CoAsS(010) grown on PtP2(100) by r2SCAN+rVV10 with HSE06 band edges -> valence offset (film less substrate) -0.27 eV, conduction offset (film less substrate) -0.24 eV
YOF(0001) on top of Ta(100) by r2SCAN+rVV10 (remark: this method missed its lab check) -> static permittivity of the film's bulk crystal along the normal 11.3, electronic permittivity of the film's bulk crystal along the normal 3.11
Cu(001) on top of W-terminated W2B(001) by r2SCAN+rVV10 -> work of separation 4.11 J/m², work of adhesion (at most twice the metal's surface energy) 4.04 J/m², contact angle 0 degrees, spacing 2.07 Å
TaC(100) on top of Fe(100) by r2SCAN+rVV10 -> work of separation 2.89 J/m², shortest distance across 2.00 Å, contact potential -0.10 eV
Ga2AsSb(110)–Ag interface by r2SCAN with HSE06 band edges (remark: this method failed a lab check: a barrier's change between two contacts on one III–V crystal; this method failed a lab check: a barrier's change between two nitrides or other such compounds on Si or Ge) -> electron barrier 0.22 eV, hole barrier 0.19 eV
Ta2B(101) on top of Bi2Se3O10(110) by r2SCAN+rVV10 (remark: this method failed a lab check: work of separation) -> work of separation 4.06 J/m²
PtTeS/TeO2 bilayer by r2SCAN+rVV10 with HSE06 band edges -> electron barrier from the lower sheet into the upper -2.216 eV
ZnO(0001)–NiP interface by r2SCAN -> interface energy 1.09 J/m²
Ti(0001) on top of MgIn2S4(100) by r2SCAN+rVV10 -> shortest distance across 2.32 Å
TiAl(101) on top of ScPO4(100) by r2SCAN+rVV10 -> spacing 1.84 Å
Mo on AlAs(001) by r2SCAN with HSE06 band edges (remark: this method failed a lab check: a barrier's change between two contacts on one III–V crystal; this method failed a lab check: a barrier's change between two nitrides or other such compounds on Si or Ge) -> electron barrier 0.84 eV, hole barrier 1.16 eV
Si1−xSnx (x = 0.0625)/Si1−xGex (x = 0.1875) interface on Si(001) by HSE06 with spin–orbit coupling -> electron barrier from the first layer into the second 0.076 eV, hole barrier from the first layer into the second 0.059 eV, theoretical first layer's gap 0.846 eV, theoretical second layer's gap 0.980 eV
Si(111)–ErGa3 interface by r2SCAN with HSE06 band edges (remark: this method failed its lab check; 4f levels left out) -> electron barrier 0.55 eV, hole barrier 0.57 eV
Lu(10-10) on top of Y4C5(110) by r2SCAN+rVV10 -> work of separation 2.11 J/m², shortest distance across 2.28 Å, contact potential 0.01 eV
Ni3S2(10-11) on top of TiRe(110) by r2SCAN+rVV10 -> work of separation 3.30 J/m², shortest distance across 2.27 Å, contact potential -0.10 eV
F-43m InAs(100) on F-43m InP(100), fit 2 by r2SCAN+rVV10 with dielectric-dependent hybrid r2SCAN band edges (remark: this method missed its lab check) -> conduction offset (film less substrate) -0.82 eV [expt.: the interface of InP with InAs: conduction band offset = 0.5 eV (InP's edge is the higher)]
Pm-3m SrTiO3(100) on R-3m NaN3(01-12) by r2SCAN+rVV10 with HSE06 band edges -> valence offset (film less substrate) 0.04 eV, conduction offset (film less substrate) -1.86 eV
MgWO4(010) on top of SnSe(010) [Cmcm] by r2SCAN+rVV10 -> work of separation 0.34 J/m², shortest distance across 2.91 Å, interface dipole -0.05 eV
Fm-3m NiSi2(110) on C2/c LuNbO4(010) by r2SCAN+rVV10 -> shortest distance across 1.87 Å, interface dipole 0.67 eV
4H-SiC(000-1)–Sc interface by r2SCAN with HSE06 band edges (remark: this method failed its lab check) -> electron barrier 1.12 eV, hole barrier 2.01 eV
P6/mmm ScB2(10-11) on P63/mmc Zr2N2S(0001) by r2SCAN+rVV10 with HSE06 band edges (remark: this method failed a lab check: a barrier's change between two metals on one substrate) -> electron barrier -0.07 eV, hole barrier 1.50 eV
Sn(101)/1L SnSe2 contact by r2SCAN+rVV10 -> unrelaxed work of separation 0.811 J/m², spacing 2.213 Å, work function of the contact 4.341 eV, change of vacuum level on adding the sheet 0.724 eV
P63/mmc Os(10-11) on Pmc21 ScAlN2(110) [wurtzite (10-10)] by r2SCAN+rVV10 (remark: this method failed a lab check: work of separation) -> work of separation 3.13 J/m²
Fd-3m ZnCr2O4(100) on R-3m Ba2NF(10-14) by r2SCAN+rVV10 with HSE06 band edges -> valence offset (film less substrate) -1.64 eV, conduction offset (film less substrate) 0.78 eV
P63/mmc Ti2AlC(0001) on Pnma LaFeO3(110) by r2SCAN+rVV10 -> shortest distance across 2.05 Å
AgAuF4(110) grown on MgSiAs2(110) by r2SCAN+rVV10 with HSE06 band edges -> valence offset (film less substrate) -1.46 eV, conduction offset (film less substrate) -0.92 eV
Cr(110) on top of CaO(001) by r2SCAN+rVV10 (remark: this method failed a lab check: a work of adhesion's change between two substrates) -> work of separation 1.39 J/m², work of adhesion (at most twice the metal's surface energy) 1.39 J/m², contact angle 124 degrees
BAsO4(100) on top of Sr4P2O(001) by r2SCAN+rVV10 -> work of separation 1.23 J/m², shortest distance across 1.68 Å, interface dipole 3.05 eV
R-3m TlBiS2(0001) on F-43m CdS(111)A by r2SCAN+rVV10 with HSE06 band edges -> valence offset (film less substrate) 0.99 eV
Fm-3m Li2O(111) on P42/mnm SnO2(101) by r2SCAN+rVV10 -> work of separation 1.47 J/m², shortest distance across 1.90 Å, interface dipole -1.93 eV
Al- or In-site B at the In0.5Al0.5As-on-InP(001) interface, 1.43×10¹⁴ atoms/cm² by r2SCAN -> segregation energy (from the interior of InP) -0.09 eV, segregation energy (from the interior of In0.5Al0.5As) -0.24 eV, partition energy (inside In0.5Al0.5As less inside InP) 0.14 eV, shift of the band offsets (In0.5Al0.5As less InP) 0.00 eV
R-3m CdCN2(01-12) on Fm-3m TbN(100) by r2SCAN+rVV10 -> work of separation 1.18 J/m², shortest distance across 2.40 Å, interface dipole 0.55 eV